Computed values

With r2SCAN on r2SCAN+rVV10 geometries, we obtain for a Cl atom (bonded to B, and to 2 Ru of the surface) of intact adsorbed BCl3 on Ru(0001), with a quarter layer of O in hcp hollows (2×2) (coverage 0.99 per nm²) (remark: at best metastable, as a reacted form is lower) a ground-state Bader charge of Cl of -0.54 e, a q_Bader(Cl) with the core hole (hole charge included) of -0.04 e and an adsorbate Bader electron gain in the core-hole state (overstates charge transfer) of 0.63.
With r2SCAN on r2SCAN+rVV10 geometries, we obtain for a Cl atom (bonded to 2 Ti of the surface) of adsorbed atomic Cl on bare C54-TiSi2(001) (coverage 0.64 per nm²) (remark: the thin slab distorts; the surface is metastable, as it has a lower form; includes a rearrangement of the slab; a bond of the surface opens) a ground-state Bader charge of Cl of -0.70 e, a q_Bader(Cl) with the core hole (hole charge included) of -0.07 e and an adsorbate Bader electron gain in the core-hole state (overstates charge transfer) of 0.37.
With r2SCAN on r2SCAN+rVV10 geometries, we obtain for a Cl atom (bonded to Mo; one of 4 alike) of intact adsorbed MoOCl4 on (0001) surface of α-quartz (SiO2) with 9.7 geminal silanol groups per nm² (coverage 0.70 per nm²) a ground-state Bader charge of Cl of -0.45 e, a q_Bader(Cl) with the core hole (hole charge included) of 0.10 e, an adsorbate Bader electron gain in the core-hole state (overstates charge transfer) of 0.08 and a max–min spread in initial-state Cl 2p3/2 chemical shifts among like atoms of 0.13 eV.
Calculations on a Cl atom (bonded to Si of the surface) of reacted SiCl4 (split into Cl3Si (on Si) and Cl (on Si)) on clean Si(100)-p(2×2) with buckled dimers (coverage 0.85 per nm²) with r2SCAN on r2SCAN+rVV10 geometries (remark: other products may be lower) yield a ground-state Bader charge of Cl of -0.76 e, a q_Bader(Cl) with the core hole (hole charge included) of -0.03 e and an adsorbate Bader electron gain in the core-hole state (overstates charge transfer) of 0.03.
With r2SCAN on r2SCAN+rVV10 geometries, we obtain for a Cl atom (bonded to Ti, and to 3 Mo of the surface; one of 2 alike) of intact adsorbed TiCl4 on bare (110)-oriented molybdenum surface (coverage 0.89 per nm²) (remark: partly dissociated, with a bond stretched by over 18%; at best metastable, as a reacted form is lower) a ground-state Bader charge of Cl of -0.69 e, a q_Bader(Cl) with the core hole (hole charge included) of -0.13 e and an adsorbate Bader electron gain in the core-hole state (overstates charge transfer) of 0.57.
Calculations on a Cl atom (bonded to Mo, and to Ir of the surface; Cl-Mo 2.57 Å, Cl-surface Ir 2.39 Å; one of 2 alike) of intact adsorbed MoCl5 on bare (111)-oriented iridium surface (coverage 0.98 per nm²) with r2SCAN on r2SCAN+rVV10 geometries (remark: may be in another magnetic state) yield a ground-state Bader charge of Cl of -0.42 e, a q_Bader(Cl) with the core hole (hole charge included) of 0.02 e and an adsorbate Bader electron gain in the core-hole state (overstates charge transfer) of 0.72.
Calculations on a Cl atom (bonded to Nb) of intact adsorbed NbCl5 on bare RuAl(110) (coverage 1.00 per nm²) with r2SCAN on r2SCAN+rVV10 geometries (remark: at best metastable, as a reacted form is lower; a charge-transfer final state, so the main line may lie higher) yield a q_Bader(Cl) with the core hole (hole charge included) of 0.02 e and an adsorbate Bader electron gain in the core-hole state (overstates charge transfer) of 0.92.
With r2SCAN on r2SCAN+rVV10 geometries, we obtain for a Cl atom (in Cl3Si; bonded to Si, and to Hf of the surface; one of 2 alike) of reacted SiCl4 (split into Cl3Si (on Hf and O) and Cl (on Hf)) on pristine (-111) facet of m-HfO2 (coverage 0.76 per nm²) (remark: other products may be lower) a ground-state Bader charge of Cl of -0.73 e, a q_Bader(Cl) with the core hole (hole charge included) of 0.01 e, an adsorbate Bader electron gain in the core-hole state (overstates charge transfer) of 0.17 and a max–min spread in initial-state Cl 2p3/2 chemical shifts among like atoms of 0.05 eV.